Calculated properties

PET-OMat-S (machine-learned potential) run on InB6N4P3 in Imm2, orthorhombic (remark: without LO-TO splitting) finished: highest zone-center phonon = 931 cm-1
PET-MAD-S 1.6 (machine-learned potential) run on Sc2Ge3 in Immm, orthorhombic (remark: without LO-TO splitting) finished: highest zone-center phonon = 284 cm-1
DFT-PBEsol run on SrScAgTe3 in C2/m, monoclinic (remark: without LO-TO splitting) finished: highest zone-center phonon = 220 cm-1
MEAM (force field) run on MnFe2Co3 in C2/m, monoclinic (remark: without LO-TO splitting) finished: highest zone-center phonon = 303 cm-1